First-principles data

SrLaCoH6 (space group F-43m, No. 216), (110) facet, 5.1 Å thin film by r2SCAN (remark: doubtful: it includes the strain energy of another functional's geometry) → surface energy 0.82 J/m²